Calculated properties

- aqueous-phase Ge–H bond breaking induced by OH⁻ in the Ge(GeH$_3$)$_2$(SiH$_3$)–H cluster representing SiGe, 3 more waters included explicitly, 1 mol dm⁻³ etchant, proceeds directly with no adduct: PBE0-D3(BJ)/SMD//B3LYP-D4 (remark: this method missed its lab check; ωB97M-V's barriers for Ge and SiGe are far above those from measured etch rates) Gibbs free energy barrier at 25 °C (largest rise from the reactants or any preceding minimum) 126.5 kJ mol⁻¹, log10 of the per-bond transition state theory rate in s⁻¹ at 25 °C in 1 M etchant -9.4
- aqueous HF + HCl etch step that breaks the Si-O bond of the SiO$_2$ model cluster Si(OSiH$_3$)(OH)$_2$-OSiH$_3$, associative alternative to the most favorable pathway found, 1 M etchant as a preformed complex, 3 added explicit waters: ωB97M-V/C-PCM//B3LYP-D4 (remark: this method missed its lab check) Gibbs free energy barrier at 25 °C (largest rise from the reactants or any preceding minimum) 69.4 kJ mol⁻¹
- H$_3$O⁺-assisted hydrolysis of SiF$_3$–CH$_3$ (a cluster mimicking low-k organosilica) at the Si–C bond in water, 4 additional explicit H₂O, etchant at 1 mol L⁻¹, associative reaction path: r²SCAN-D4/SMD//B3LYP-D4 (remark: this method missed its lab check; probably too high, as the hydronium must stay beside the bond) Gibbs free energy barrier at 25 °C (largest rise from the reactants or any preceding minimum) 151.5 kJ mol⁻¹, log10 of the per-bond transition state theory rate in s⁻¹ at 25 °C in 1 M etchant -13.7
- aqueous-phase reaction of HF with SiH$_2$(NH$_2$)–NHSiH$_3$ (hydrogen-rich nitride or polysilazane cluster model) that breaks the Si–N bond, 3 additional explicit H₂O, etchant at 1 mol L⁻¹, associative reaction path: DLPNO-CCSD(T)/CBS//B3LYP-D4 plus ωB97M-V/SMD solvation (remark: this method missed its lab check; probably overstates the barrier, as another protonated group would leave first; ωB97M-V's Si-N barriers are far below those from measured etch rates) Gibbs free energy barrier at 25 °C (largest rise from the reactants or any preceding minimum) 70.7 kJ mol⁻¹, log10 of the per-bond transition state theory rate in s⁻¹ at 25 °C in 1 M etchant 0.4
- aqueous-phase B–O cleavage of the borosilicate glass model B(OH)$_2$–OSi(OH)$_3$ by the H$_3$PO$_4$/H$_3$O⁺ combination, reactants plus 3 explicit H2O, preformed etchant complex conc. 1 M, associative mechanism: PBE0-D3(BJ)/SMD//B3LYP-D4 (remark: this method missed its lab check) Gibbs free energy barrier at 25 °C (largest rise from the reactants or any preceding minimum) 50.0 kJ mol⁻¹, lg(k/s⁻¹) per bond from Eyring theory at 25 °C and c(preassociated etchant) = 1 mol/L 4.0
- the aqueous oxidation of the Si-Ge bond of SiH2(GeH3)-GeH3 (a cluster model of SiGe) by H2O2 with H3O⁺, 3 further explicit waters, etchant at 1 mol/L, its parts already together, one-step oxidation: ωB97M-V/SMD//B3LYP-D4 (remark: this method missed its lab check; ωB97M-V's barriers for Ge and SiGe are far above those from measured etch rates) Gibbs free energy barrier at 25 °C (largest rise from the reactants or any preceding minimum) 131.4 kJ mol⁻¹, lg(k/s⁻¹) per bond from Eyring theory at 25 °C and c(preassociated etchant) = 1 mol/L -10.2
- aqueous cleavage of the Si-O bond of Si(CH(CH3)2)(OH)2-OSiH3 (a cluster model of a low-k film or a silane's monolayer) by acid hydrolysis with H3O⁺, 3 additional explicit H₂O, etchant at 1 mol L⁻¹, associative reaction path: PBE0-D3(BJ)/SMD//B3LYP-D4 (remark: this method missed its lab check; probably too high, as the hydronium must stay beside the bond) Gibbs free energy barrier at 25 °C (largest rise from the reactants or any preceding minimum) 96.5 kJ mol⁻¹, log10 of the per-bond transition state theory rate in s⁻¹ at 25 °C in 1 M etchant -4.1
- aqueous cleavage of the Si-Si bond of Si(SiH3)(PH2)(OH)-SiH3 (a cluster model of silicon with phosphorus) by F⁻, explicit solvation by 3 further H2O, 1 mol dm⁻³ etchant, associative mechanism as an alternative to the lowest route found: PBE0-D3(BJ)/SMD//B3LYP-D4 (remark: this method missed its lab check) Gibbs free energy barrier at 25 °C (largest rise from the reactants or any preceding minimum) 75.2 kJ mol⁻¹
- aqueous cleavage of the Si-O bond of Si(CH2Cl)(OH)2-OSiH3 (a cluster model of a low-k film or a silane's monolayer) by acid hydrolysis with H3O⁺, explicit solvation by 3 further H2O, 1 mol dm⁻³ etchant, associative mechanism as an alternative to the lowest route found: r²SCAN-D4/SMD//B3LYP-D4 (remark: this method missed its lab check; probably too high, as the hydronium must stay beside the bond) Gibbs free energy barrier at 25 °C (largest rise from the reactants or any preceding minimum) 99.3 kJ mol⁻¹
- wet-etch step in which aqueous F⁻ breaks the Si-O bond of the SiO$_2$ cluster model Si(OH)$_3$-OSiH$_3$, no further explicit waters, etchant at 1 mol/L, associative path: DLPNO-CCSD(T)/CBS//B3LYP-D4 plus ωB97M-V/SMD solvation (remark: this method missed its lab check; with so few waters the separated reactants lie too high, so the etchant seems too reactive) Gibbs free energy barrier at 25 °C (largest rise from the reactants or any preceding minimum) 42.2 kJ mol⁻¹, log10 of the per-bond transition state theory rate in s⁻¹ at 25 °C in 1 M etchant 5.4
- aqueous cleavage of the Sn-O bond of Sn(OH)3-OGa(OH)2(H2O) (a cluster model of an oxide of In, Ga, Zn or Sn, such as IGZO or ITO) by oxalic acid, 3 added explicit waters, c(etchant) = 1 mol/L, via initial addition of the new group to the metal: PBE0-D3(BJ)/SMD//B3LYP-D4 (remark: this method missed its lab check; the metal has fewer neighbors than in many solids, so may react far more easily than its film; the metal may hold too few waters; ωB97M-V's barriers on metals are below measured ones; forms with a further bridge, which can be much lower, were left out) Gibbs free energy barrier at 25 °C (largest rise from the reactants or any preceding minimum) 47.1 kJ mol⁻¹, log10 of the per-bond transition state theory rate in s⁻¹ at 25 °C in 1 M etchant 4.5
- Ge–N bond scission by HF(aq) in the Ge(OH)$_3$-NHGe(OH)$_3$ cluster model of an oxidized Ge nitride surface, explicit solvation by 3 further H2O, 1 mol dm⁻³ etchant, associative mechanism as an alternative to the lowest route found: ωB97M-V/SMD//B3LYP-D4 (remark: this method missed its lab check) Gibbs free energy barrier at 25 °C (largest rise from the reactants or any preceding minimum) 35.6 kJ mol⁻¹
- aqueous Si-N bond scission in Si(NHSiH$_3$)$_2$F-NHSiH$_3$ (a cluster representing silicon nitride) by H$_3$PO$_4$ in the presence of H$_3$O⁺, reactants plus 3 explicit H2O, preformed etchant complex conc. 1 M, associative mechanism: ωB97M-V/C-PCM//B3LYP-D4 (remark: this method missed its lab check; ωB97M-V's Si-N barriers are far below those from measured etch rates) Gibbs free energy barrier at 25 °C (largest rise from the reactants or any preceding minimum) 26.1 kJ mol⁻¹, lg(k/s⁻¹) per bond from Eyring theory at 25 °C and c(preassociated etchant) = 1 mol/L 8.2
- H$_3$PO$_4$-assisted Si(NHSiH$_3$)F$_2$-NHSiH$_3$ + H2O reaction (aqueous Si–N cleavage, silicon nitride cluster model), explicit solvation by 3 further H2O, 1 mol dm⁻³ etchant, associative mechanism as an alternative to the lowest route found: PBE0-D3(BJ)/SMD//B3LYP-D4 (remark: this method missed its lab check; ωB97M-V's Si-N barriers are far below those from measured etch rates) Gibbs free energy barrier at 25 °C (largest rise from the reactants or any preceding minimum) 63.4 kJ mol⁻¹
- the aqueous cleavage of the Si-Br bond of SiH2(SiH3)-Br (a cluster model of silicon after a halogen's etch) by F⁻, 3 further explicit waters, etchant at 1 mol/L, associative path: r²SCAN-D4/SMD//B3LYP-D4 (remark: this method missed its lab check; rough, as its top isn't a saddle) Gibbs free energy barrier at 25 °C (largest rise from the reactants or any preceding minimum) 30.6 kJ mol⁻¹, log10 of the per-bond transition state theory rate in s⁻¹ at 25 °C in 1 M etchant 7.4
- aqueous cleavage of the Si-H bond of Si(SiH3)(CH3)(OH)-H (a cluster model of silicon with carbon) by OH⁻, 3 additional explicit H₂O, etchant at 1 mol L⁻¹, associative reaction path: PBE0-D3(BJ)/SMD//B3LYP-D4 (remark: this method missed its lab check) Gibbs free energy barrier at 25 °C (largest rise from the reactants or any preceding minimum) 58.5 kJ mol⁻¹, log10 of the per-bond transition state theory rate in s⁻¹ at 25 °C in 1 M etchant 2.6